gaseous MnO2F⁺, quartet, rearranged, cation of: fluorodioxomanganese; ωB97X-D3(BJ); Mn partial atomic charge (Hirshfeld) 0.93 e; lowest Hirshfeld (stockholder) charge at any one oxygen centre 0.14 e; highest net charge on an individual oxygen atom from Hirshfeld population analysis 0.15 e; F partial atomic charge (Hirshfeld) -0.23 e; integrated spin density on the Mn atom (Hirshfeld partitioning) 4.64; minimum stockholder (Hirshfeld) spin population at an individual O atom -0.93
gaseous MnF, name: manganese monofluoride; ωB97X-D3(BJ); Mn partial atomic charge (Hirshfeld) 0.38 e; F partial atomic charge (Hirshfeld) -0.38 e; integrated spin density on the Mn atom (Hirshfeld partitioning) 5.84; integrated spin density on the F atom (Hirshfeld partitioning) 0.16
gaseous MnBr3, name: manganese tribromide; ωB97X-D3(BJ); Mn partial atomic charge (Hirshfeld) 0.38 e; lowest Hirshfeld (stockholder) charge at any one bromine centre -0.14 e; highest net charge on an individual bromine atom from Hirshfeld population analysis -0.09 e; integrated spin density on the Mn atom (Hirshfeld partitioning) 3.97; minimum stockholder (Hirshfeld) spin population at an individual Br atom -0.04; maximum Hirshfeld spin population ρs(Br) 0.04
gaseous Mn(O2CH)2⁺, quintet, cation of: bis(formato)manganese; ωB97X-D3(BJ); Mn partial atomic charge (Hirshfeld) 0.84 e; Hirshfeld charge on each formato ligand 0.08 e; integrated spin density on the Mn atom (Hirshfeld partitioning) 3.90; Hirshfeld spin population on each formato ligand 0.05
gaseous MnCl(CO)5⁺, doublet, cation of: pentacarbonylchloromanganese; ωB97X-D3(BJ) (remark: a ground state's spin is unsure); Mn partial atomic charge (Hirshfeld) 0.09 e; Cl partial atomic charge (Hirshfeld) -0.10 e; Hirshfeld q_min(CO ligand) 0.20 e; highest q_Hirshfeld among the carbonyl ligands 0.22 e; integrated spin density on the Mn atom (Hirshfeld partitioning) 0.88; integrated spin density on the Cl atom (Hirshfeld partitioning) 0.13
gaseous MnOCl, name: chlorooxomanganese; ωB97X-D3(BJ); Mn partial atomic charge (Hirshfeld) 0.59 e; O partial atomic charge (Hirshfeld) -0.30 e; Cl partial atomic charge (Hirshfeld) -0.29 e; integrated spin density on the Mn atom (Hirshfeld partitioning) 4.59; integrated spin density on the O atom (Hirshfeld partitioning) -0.69; integrated spin density on the Cl atom (Hirshfeld partitioning) 0.11
gaseous MnO(OH)⁻, sextet, anion of: hydroxooxomanganese; ωB97X-D3(BJ); Mn partial atomic charge (Hirshfeld) 0.14 e; Hirshfeld charge of the monatomic O ligand on the Mn center -0.71 e; sum of Hirshfeld atomic charges over the OH ligand -0.44 e; integrated spin density on the Mn atom (Hirshfeld partitioning) 4.69; Hirshfeld spin population of the monatomic O ligand on the central Mn 0.20; Hirshfeld fragment spin population ρ_spin of the hydroxo ligand 0.10
gaseous MnMe2⁺, quintet, cation of: dimethylmanganese; ωB97X-D3(BJ); Mn partial atomic charge (Hirshfeld) 0.80 e; Hirshfeld charge per methyl ligand 0.10 e; integrated spin density on the Mn atom (Hirshfeld partitioning) 4.26; Hirshfeld spin on each CH₃ ligand -0.13